Computed values

When the initial uptake of bis(ethylcyclopentadienyl)ruthenium after the inhibitor (dimethylamino)trimethylsilane (100 Pa; a layer with a one-molecule gap in each cell wherever it stays, which leaves SiOCH with none) on pristine Co(0001) against a methylated amorphous SiO2 model of SiOCH bearing 2.8 Si-CH3 and 1.4 OH groups per nm² (under 10 Pa of precursor) is calculated with transition-state theory on optB88-vdW//r2SCAN+rVV10 (no better than guessing on published processes) (remark: r2SCAN+rVV10 missed its lab check on sticking probabilities; first steps on ideal surfaces, not a film's selectivity; one patch of a glass that a learned potential made; the limits are for a further step that takes 1 s or no time; the slab may have a lower form; this approach missed its lab check on selectivity; uptake on Co(0001) is rough; uptake on SiOCH may be too high), the lower limit of log10 of the uptake-rate ratio Co(0001)/SiOCH at 150 °C is 12.6 and the upper limit of log10 of the uptake rate on Co(0001) over that on SiOCH at 150 °C is 18.1.